Computed values

DFT (PBEsol) predicts that trigonal Pt2In3 in P-3m1, No. 164 has a density of states N(E) averaged over approximately E_F ± 0.4 eV of 0.253 states/eV per atom.

DFT (PBEsol) predicts that the tetragonal TiNi4 (1 1 0) surface in I4/m, No. 87 (t_film = 4.0 Å) has a surface energy per unit area of 2.87 J/m².

HSE06 hybrid DFT predicts that a neutral Pb-site vacancy (VPb) in monoclinic HPbSeBr in C2/m, No. 12 (periodic cell with 24 atoms) has a calculated widest gap in the density of states around E_F of 2.623 eV and a calculated HOMO-LUMO energy gap ΔE_HL of 2.623 eV.

DFT (PBEsol) predicts that the trigonal Cs2KI3 (11-20) surface in P-3m1, No. 164 (t_film = 7.9 Å) has an electron affinity of 1.72 eV.

r²SCAN+SOC gives a neutral Au-site vacancy (VAu) in rhombohedral NiAu3As8 in R-3, No. 148 (24-atom simulation cell, with respect to the elemental phases) (remark: doubtful: it includes the strain energy of another functional's geometry) a formation enthalpy of 1.67 eV.

r2SCAN meta-GGA gives the (11-20) surface of Mg4CdTe5 in R3m (6.8 Å film) a VBM depth below vacuum of 5.84 eV.

DFT-LDA predicts that the orthorhombic Ca3PbH2 (1 1 0) surface in Cmcm, No. 63 (t_film = 6.9 Å) has a WF of 3.06 eV.

HSE06 hybrid DFT gives a F dopant on a N site (FN) in hexagonal Ti2ZnN in P63/mmc, No. 194 (1 of 8 replaced) a density of states N(E) averaged over approximately E_F ± 0.4 eV of 0.370 states/eV per atom.

DFT-LDA gives an As dopant on a S site (AsS) in triclinic ordered ZrS0.4Se1.6 in P-1, No. 2 (1 of 4 replaced) (remark: doubtful: it includes the strain energy of another functional's geometry) an energy of substitution of 2.45 eV.

HLE16 gives a neutral Ag-on-K antisite in KAgC2 in P4/mmm (32-atom cell) a calculated widest gap in the density of states around E_F of 3.464 eV and a calculated HOMO-LUMO energy gap ΔE_HL of 3.464 eV.

PBEsol+DMFT gives a film with its surfaces parallel to the (0001) planes of Pt2Cu (t ≈ 13 Å, outermost Pt atoms replaced with Pd) a long-time d-shell moment in the paramagnet (maximum over sites) of 0.046 μ_B, an instantaneous d-shell moment (maximum over sites) of 0.591 μ_B and a quasiparticle mass enhancement factor m*/m_b of 1.022.

HSE06 hybrid DFT predicts that hexagonal Ti2RuAl3 in P63/mmc, No. 194 (remark: doubtful: it includes the strain energy of another functional's geometry) has an enthalpy of formation of -0.57 eV/atom.